- tetragonal HfZr2N3 (I4/mmm, No. 139), (001) surface plane: PBEsol E_surf 1.62 J/m2
- FeSi-type ruthenium monosilicide, (110) surface plane: r²SCAN E_surf 2.38 J/m2
- tetragonal TlCuZn14S16 (I-42m, No. 121), (101) surface plane: r²SCAN (remark: may be polar) E_surf 0.56 J/m2
- Hg3Cd8MoTe8Se4 (Cm), (10-1) surface: r²SCAN+rVV10 E_surf 0.34 J/m2
- Nb2Mo7C6O2N2 (P-3m1), (0001) surface: r²SCAN E_surf 0.05 J/m2
- orthorhombic Na3GaAs2 (Ibam, No. 72), (011) surface plane: r²SCAN E_surf 0.43 J/m2
- tetragonal bismuth copper oxysulfide (BiCuOS) (P4/nmm, No. 129), (102) surface plane: r²SCAN E_surf 0.53 J/m2
- monoclinic AgMg26Se26At (Cm, No. 8), (111) surface plane: r²SCAN E_surf 0.51 J/m2
- trigonal Hf2Zr2C3Bi2 (P-3m1, No. 164), (0001) surface plane: PBEsol E_surf 0.06 J/m2
- triclinic Cd2Be3Se4S (P1, No. 1), (100) surface plane: r²SCAN+rVV10 E_surf 0.51 J/m2
- tetragonal Ba2Nb5O9 (P4/mmm, No. 123), (201) surface plane: r²SCAN E_surf 1.54 J/m2
- HgBeTe2 (P-4m2), (110) surface: r²SCAN+rVV10 E_surf 0.42 J/m2